First-principles data

crystal & space group & functional & result \\
\hline
Zr2BCl2 & R-3m & r2SCAN+rVV10 & absolute value of the nuclear quadrupole coupling constant of boron 0.040 MHz; maximum boron nuclear quadrupole resonance (NQR) frequency 0.020 MHz; electric field gradient V$_{zz}$ at Cl 0.70 ×10²¹ V/m²; (V$_{xx}$ − V$_{yy}$)/V$_{zz}$ at the Cl site 0.00; absolute value of the nuclear quadrupole coupling constant of chlorine 1.38 MHz; maximum chlorine nuclear quadrupole resonance (NQR) frequency 0.688 MHz \\
Ca3ZnIn2 & Cmmm & r²SCAN & absolute value of the nuclear quadrupole coupling constant of indium 19.4 MHz; maximum indium nuclear quadrupole resonance (NQR) frequency 3.23 MHz \\
La$_{2}$Ge$_{2}$Bi & P4/mbm & r2SCAN+rVV10 & absolute value of the nuclear quadrupole coupling constant of germanium 67.3 MHz; maximum germanium nuclear quadrupole resonance (NQR) frequency 11.2 MHz; electric field gradient V$_{zz}$ at Bi -74.5 ×10²¹ V/m²; (V$_{xx}$ − V$_{yy}$)/V$_{zz}$ at the Bi site 0.00; absolute value of the nuclear quadrupole coupling constant of bismuth 760 MHz; maximum bismuth nuclear quadrupole resonance (NQR) frequency 127 MHz \\
BaCaSi & Pnma & r²SCAN & absolute value of the nuclear quadrupole coupling constant of calcium 0.319 MHz; maximum calcium nuclear quadrupole resonance (NQR) frequency 0.068 MHz; electric field gradient V$_{zz}$ at Si 0.53 ×10²¹ V/m²; (V$_{xx}$ − V$_{yy}$)/V$_{zz}$ at the Si site 0.07 \\
MgAu$_{3}$Ga & Pmmn & r²SCAN & absolute value of the nuclear quadrupole coupling constant of gallium 35.4 MHz; maximum gallium nuclear quadrupole resonance (NQR) frequency 17.9 MHz \\
LaTiAsO$_{2}$ & Cmcm & r²SCAN & absolute value of the nuclear quadrupole coupling constant of titanium 86.9 MHz; maximum titanium nuclear quadrupole resonance (NQR) frequency 18.6 MHz; electric field gradient V$_{zz}$ at As -16.0 ×10²¹ V/m²; (V$_{xx}$ − V$_{yy}$)/V$_{zz}$ at the As site 0.18; absolute value of the nuclear quadrupole coupling constant of arsenic 121 MHz; maximum arsenic nuclear quadrupole resonance (NQR) frequency 60.6 MHz \\
GaC$_{5}$NH$_{5}$I$_{3}$ & P$\bar{1}$ & r2SCAN+rVV10 & absolute value of the nuclear quadrupole coupling constant of gallium 4.74 MHz; maximum gallium nuclear quadrupole resonance (NQR) frequency 2.40 MHz \\
SrCa2RhO6 & P21/c & r²SCAN & absolute value of the nuclear quadrupole coupling constant of calcium 3.23 MHz; maximum calcium nuclear quadrupole resonance (NQR) frequency 0.630 MHz; electric field gradient V$_{zz}$ at Rh -3.11 ×10²¹ V/m²; (V$_{xx}$ − V$_{yy}$)/V$_{zz}$ at the Rh site 0.64 \\
TaIr$_{3}$Ga$_{2}$ & P4/mmm & r²SCAN & absolute value of the nuclear quadrupole coupling constant of gallium 4.61 MHz; maximum gallium nuclear quadrupole resonance (NQR) frequency 2.31 MHz \\
CaLaY$_{4}$ & C2/m & r²SCAN & absolute value of the nuclear quadrupole coupling constant of lanthanum 8.87 MHz; maximum lanthanum nuclear quadrupole resonance (NQR) frequency 1.82 MHz \\
MnNiSb4 & P2/m & r²SCAN & absolute value of the nuclear quadrupole coupling constant of nickel 1.78 MHz; maximum nickel nuclear quadrupole resonance (NQR) frequency 0.955 MHz \\
TiTaSe$_{4}$ & P2/m & r2SCAN+rVV10 & absolute value of the nuclear quadrupole coupling constant of tantalum 1169 MHz; maximum tantalum nuclear quadrupole resonance (NQR) frequency 249 MHz \\
V2PdPt & P4/mmm & r²SCAN & absolute value of the nuclear quadrupole coupling constant of palladium 16.9 MHz; maximum palladium nuclear quadrupole resonance (NQR) frequency 5.06 MHz \\
ZrPdCu & I4mm & r²SCAN & absolute value of the nuclear quadrupole coupling constant of palladium 67.6 MHz; maximum palladium nuclear quadrupole resonance (NQR) frequency 20.3 MHz; electric field gradient V$_{zz}$ at Cu -1.28 ×10²¹ V/m²; (V$_{xx}$ − V$_{yy}$)/V$_{zz}$ at the Cu site 0.00; absolute value of the nuclear quadrupole coupling constant of copper 6.79 MHz; maximum copper nuclear quadrupole resonance (NQR) frequency 3.40 MHz \\
Ti$_{2}$Co$_{2}$Zn & P4/mbm & r²SCAN & absolute value of the nuclear quadrupole coupling constant of cobalt 39.2 MHz; maximum cobalt nuclear quadrupole resonance (NQR) frequency 8.39 MHz; electric field gradient V$_{zz}$ at Zn 8.48 ×10²¹ V/m²; (V$_{xx}$ − V$_{yy}$)/V$_{zz}$ at the Zn site 0.00; absolute value of the nuclear quadrupole coupling constant of zinc 25.0 MHz; maximum zinc nuclear quadrupole resonance (NQR) frequency 7.50 MHz \\
Li$_{2}$BeB$_{2}$O$_{5}$ & C2/c & r²SCAN & absolute value of the nuclear quadrupole coupling constant of beryllium 0.119 MHz; maximum beryllium nuclear quadrupole resonance (NQR) frequency 0.067 MHz; electric field gradient V$_{zz}$ at B 2.71 ×10²¹ V/m²; (V$_{xx}$ − V$_{yy}$)/V$_{zz}$ at the B site 0.45; absolute value of the nuclear quadrupole coupling constant of boron 2.66 MHz; maximum boron nuclear quadrupole resonance (NQR) frequency 1.37 MHz \\